SrBeTiPb<sub>2</sub> in P4/nmm, (001) biaxial strain, ε = -0.75% / PBE / density 7.573 g/cm3 / average nearest-neighbor distance 2.848 angstrom / longest Pb–X distance (X = first-shell neighbor) 2.736 angstrom
LiCoMnO4 in Imma / PBE+U / formation energy -1.87 eV per atom
ordered Ge<sub>0.5</sub>Si<sub>0.5</sub>O<sub>2</sub> in P2<sub>1</sub>/c, uniaxial strain ε = +0.5% along [100] / PBE / atomic volume 8.8 Å3/atom
ScCu<sub>2</sub>PS<sub>2</sub> in I4/mmm / PBE / formation energy -0.55 eV per atom